Ba2SrPbO [P4/mmm] by PBE+D3(BJ) => calculated band gap 0.00 eV